Calculated properties

Formula & Symmetry & System & Functional & Remark & Result \\
\hline
sinoite (disilicon dinitride oxide) & - & interstitial carbon diffusion, path: the lowest for long-range travel along one line, charge -2 & GGA-PBEsol & a rival form or path lies close; not checked against measurements & lowest principal value of the migration dipole tensor, P$_{saddle}$ − ⟨P$_{ground}$⟩ with the ground state averaged over its orientations (positive when it dilates the lattice) -11.5 eV; intermediate principal component of the activation elastic dipole, saddle point minus orientation-averaged ground state (positive if it expands the crystal) -5.0 eV; maximum eigenvalue of the elastic dipole difference P$_{saddle}$ − ⟨P$_{gs}$⟩, with ⟨ ⟩ the average over orientations (positive = expansive) 6.8 eV \\
interstitial O near the interface of SiO2 on Si(001) (model 3) & - & 2.4 Å into the amorphous SiO2 from interface 1, bonded to 2 Si at charge 0, bonded to 2 Si at charge -2 & HSE & one site in one model; the defect moves or rebonds away from this site; its depth differs with its charge; this method missed its lab check; includes rebonding & configuration-coordinate difference ΔQ between the 0 and -1 charge states 13.3 amu^½ Å \\
(Ca, Ge) co-doped layered hexagonal GaN with 25% Ca and 25% Ge on the cation sites, layers held flat & - & no applied stress, one SQS realization with cell contents Ga$_{24}$Ca$_{12}$Ge$_{12}$N$_{48}$ & r2SCAN+rVV10 & - & CN_eff(Ga) 3.7; average bond length of Ga 1.978 Å; CN_eff(Ca) 4.7; average bond length of Ca 2.306 Å; CN_eff(Ge) 3.9; average bond length of Ge 1.906 Å \\
hafnia & Pca2$_{1}$, No. 29 & missing oxygen atom adjacent to a substitutional yttrium impurity at the hafnium site, charge +2, spin 1/2, on the O site with 3 Hf at a mean 2.10 Å, about C1 symmetry, nucleus: Hf with 7 O at 2.01 to 2.25 Å, 3.09 Å from the atom with the most spin & HSE & the electron may be partly the host's own; the isotropic part lacks core polarization & ¹⁷⁷Hf Fermi contact hyperfine interaction -6.55 MHz; axial part (A∥ − A$_{iso}$)/2 of the ¹⁷⁷Hf hyperfine tensor -0.17 MHz \\